compound; theory; energy from the start [eV]
Si: the Si(001) surface with 1 Br, 1 Cl and 2 H added, structure b53600; PBEsol; -2.09
C: diamond with 1 N, 2 Si and 1 H added, and 4 C removed, in charge state −1, structure 5073ae; PBEsol; 0.00
MoTe2: monolayer MoTe2 with 1 N, 1 O and 1 H added, and 1 Mo removed, structure 7a42e6; PBEsol; 1.20
Al2O3: α-Al2O3 with 1 Mg and 2 H added, and 1 Al removed, in charge state +1, structure 8d55ca; PBEsol; -1.01
BN: monolayer hexagonal BN with 1 O added, and 2 B and 1 N removed, structure 7796fd; r2SCAN meta-GGA; -1.36
Ge: germanium with 2 C and 1 P added, and 4 Ge removed, in charge state +1, structure 7ddcc1; PBEsol; 0.10
SiC: 4H-SiC with 1 C, 1 N and 1 O added, and 2 Si removed, structure 06467b; PBEsol; -0.56
HfO2: monoclinic HfO2 with 1 N and 1 H added, structure a4138f; r2SCAN meta-GGA; -0.23
GaN: the GaN(10−10) surface with 1 Mg and 1 O added, structure 60d152; PBEsol; -1.36
Ru: the Ru(0001) surface with 3 N and 3 H added, and 1 Ru removed, structure 48d00b; PBEsol; 0.87
AlN: AlN with 1 C and 3 O added, and 1 Al and 2 N removed, in charge state −1, structure bc9794; PBEsol; -6.85
SiO2: α-quartz with 2 H added, structure 8895ed; PBEsol; -2.62
InP: InP with 2 N added, and 2 In and 1 P removed, structure c5a372; PBEsol; -1.79